Simulation summary

Task: estimate the transition-state theory on rev-vdW-DF2//r2SCAN+rVV10 (no better than guessing on published processes) result for the initial uptake of (tert-butyl)phosphine with no inhibitor on bare Si(100), with buckled dimers (p(2×2)) versus methylated amorphous SiO2 (a model of SiOCH), with 2.8 Si-CH3 and 1.4 OH per nm² (precursor at 10 Pa) (remark: this method missed its lab check on sticking probabilities; first steps on ideal surfaces, not a film's selectivity; one patch of a glass that a learned potential made; the limits are for a further step that takes 1 s or no time; the slab may have a lower form; this approach missed its lab check on selectivity; uptake on SiOCH may be too low; uptake on bare Si may be too low).
Answer: lower bound of the common logarithm of the bare Si to SiOCH uptake-rate ratio at T = 400 °C 18.2, lower bound of the common logarithm of the bare Si to SiOCH uptake-rate ratio at T = 500 °C 15.6, lower bound of the common logarithm of the bare Si to SiOCH uptake-rate ratio at T = 600 °C 13.9, log10 uptake rate ratio (bare Si/SiOCH, 400 °C, upper bound) 21.5, log10 uptake rate ratio (bare Si/SiOCH, 500 °C, upper bound) 19.4 and log10 uptake rate ratio (bare Si/SiOCH, 600 °C, upper bound) 17.7